Calculated properties

DFT (r2SCAN) predicts that Sc on Ga's site in alpha-Ga2O3 [R-3c] has a distance from the Sc atom to its nearest neighbour, O (charge 0) of 2.02 Å and a displacement of the Sc atom from the lattice site (charge 0) of 0.03 Å.
DD-RSH-CAM gives a scandium atom occupying a silicon lattice site (Sc_Si) in α-quartz SiO2 [P3221] (remark: this charge state isn't settled) a distance from the Sc atom to its nearest neighbour, O (charge 0) of 1.87 Å, a displacement of the Sc atom from the lattice site (charge 0) of 0.40 Å, a distance from the Sc atom to its nearest neighbour, O (charge -1) of 1.91 Å and a displacement of the Sc atom from the lattice site (charge -1) of 0.20 Å.
DD-RSH-CAM predicts that a scandium atom occupying a zirconium lattice site (Sc_Zr) in m-ZrO2 (remark: this charge state isn't settled) has a distance from the Sc atom to its nearest neighbour, O (charge -1) of 2.07 Å and a displacement of the Sc atom from the lattice site (charge -1) of 0.03 Å.
DFT (r2SCAN) gives Sc on In's site in bixbyite In2O3 [Ia-3] (on the 24d site with 6 O neighbours at a mean 2.19 Å) (remark: this charge state isn't settled) a distance from the Sc atom to its nearest neighbour, O (charge +2) of 2.08 Å and a displacement of the Sc atom from the lattice site (charge +2) of 0.21 Å.
hybrid DFT (HSE06) predicts that a scandium atom occupying a zinc lattice site (Sc_Zn) in zincite (ZnO) has a distance from the Sc atom to its nearest neighbour, O (charge +1) of 1.98 Å and a displacement of the Sc atom from the lattice site (charge +1) of 0.03 Å.
hybrid DFT (HSE06) gives Sc on Te's site in alpha-TeO2 [P41212] (remark: this charge state isn't settled) a distance from the Sc atom to its nearest neighbour, O (charge +3) of 2.07 Å, a displacement of the Sc atom from the lattice site (charge +3) of 1.24 Å, a distance from the Sc atom to its nearest neighbour, O (charge +2) of 2.07 Å, a displacement of the Sc atom from the lattice site (charge +2) of 0.75 Å, a distance from the Sc atom to its nearest neighbour, O (charge -1) of 1.92 Å and a displacement of the Sc atom from the lattice site (charge -1) of 0.10 Å.